When Th2FeIr5B2 [P4/mbm] is calculated with r2SCAN meta-GGA, the shear modulus is 67 GPa and the Young's modulus is 182 GPa.